Simulation summary

According to r²SCAN, tetragonal RuMn8 (No. 139) has a mean interband ε″ (800–2500 nm) of 38. At the r²SCAN level, monoclinic Na2Si3O7 (sodium trisilicate) (No. 14) shows an average Bader volume of Na of 9.3 Å^3, an average Bader volume of Si of 2.8 Å^3 and an average Bader volume of O of 18.4 Å^3. According to r²SCAN, TiNiAs (Pnma) has a reflectivity (450 nm) of 50 %, a reflectivity (550 nm) of 49 %, a reflectivity (633 nm) of 52 % and a reflectivity (650 nm) of 52 %. At the r²SCAN level, tetragonal ZnPt2MgLi4 (No. 115) shows an E_form of -0.56 eV atom⁻¹.